formula & symmetry & system & method & calculated band gap [eV] & measured \\
\hline
NaO & C2/m & - & QSGW & 7.31 & - \\
Pt$_{2}$Pd & #139 & - & PBEsol+DMFT & 0.00 & - \\
Ta$_{5}$Mo$_{3}$ & #229 & - & r²SCAN+rVV10 & 0.00 & - \\
LiGaO2 & I-42d & - & r²SCAN & 3.90 & LiGaO2 (Pna21): band gap = 5.2 eV \\
MgZn$_{2}$Ge$_{3}$As$_{6}$ & #5 & - & optPBE-vdW & 0.00 & - \\
orthorhombic tridymite (SiO2) & C2221 & - & RS-DDH & 10.15 & SiO2 (amorphous): band gap = 8.9 eV (approximate) \\
Hf$_{2}$ZrS$_{4}$Te$_{2}$ & #156 & - & HSE06+D3(BJ) & 0.00 & - \\
CaNi & #194 & - & HSE & 0.00 & - \\
YZn$_{3}$Al$_{2}$ & #191 & - & HSE & 0.00 & - \\
ZnIn$_{2}$SnN$_{4}$ & #82 & +2.25% shear deformation between [100] and [001] & HSE & 0.81 & - \\
MgSnO$_{3}$ (magnesium metastannate) & #38 & - & HSE & 3.28 & MgSnO3 (phase not stated): optical gap = 3.38 eV (film, direct allowed, spray-deposited from 1:1 Mg:Sn solution, annealed at 500 C, Tauc plot) \\
B2Cl3I3 & Pm & at 4.5 GPa & HSE06+D3 & 3.42 & - \\
Cu$_{6}$MgAl & #187 & - & HSE & 0.00 & - \\
Ir2AgAuSn8 & I4/mmm & +6.75% shear strain between [001] and [100] & vdW-DF-cx & 0.00 & - \\
Mo$_{2}$RuCu & #225 & - & LDA & 0.00 & - \\
SnSe$_{2}$O$_{6}$ & #14 & -2.4% biaxial strain parallel to (100) & GGA-PBEsol & 3.30 & - \\
stannite CCdTS & #121 & - & HSE & 1.23 & band gap = 1.38 eV (tetragonal) \\
Ga$_{4}$AlN$_{2}$As$_{3}$ & #160 & +1% equibiaxial strain in (0001), other strain components zero & r²SCAN+D3(BJ) & 0.00 & - \\
Au2S & Pn-3m & +1.6% uniaxial strain along [111], other dimensions held & HSE & 3.05 & - \\
Sc$_{2}$GaN$_{3}$ & #139 & +2% equibiaxial strain in (001), other strain components zero & r²SCAN & 0.90 & - \\
Sr$_{2}$Ga$_{3}$Ge & #25 & fixed Sr$_{2}$Al$_{3}$Ge cell & GGA-PBEsol & 0.00 & - \\
InGa$_{2}$AlP$_{4}$ & #115 & +1% biaxial strain parallel to (001) & optB86b-vdW & 1.27 & - \\
Pb$_{2}$SnS$_{3}$ & #71 & +1.5% equibiaxial strain in (010), other strain components zero & HSE12s & 0.39 & - \\
BaHfP2O8 & C2/m & - & DD-r²SCANH & 8.92 & - \\
LiTa3O8 & Cm & - & HSE & 4.32 & - \\
ZrTiPtS6 & P3m1 & - & LDA & 0.19 & - \\
In$_{5}$GaN$_{5}$As & #156 & - & HSE & 0.00 & - \\
Zr$_{5}$Nb & #12 & - & r²SCAN & 0.00 & - \\
In$_{7}$As$_{2}$Sb$_{5}$ & #160 & under uniaxial strain of -1.5% in the [11$\bar{2}$0] direction & revPBE0 & 0.34 & - \\
YLuO$_{3}$ & #155 & fixed YScO$_{3}$ cell & DD-RSH-CAM & 7.62 & - \\
tetragonal potassium azide & - & -3% strain along [100], no Poisson relaxation & r²SCAN+D3(BJ) & 4.64 & - \\
In2CoNiSb2 & R3m & +0.5% biaxial strain in the (10-10) plane & N12 & 0.00 & - \\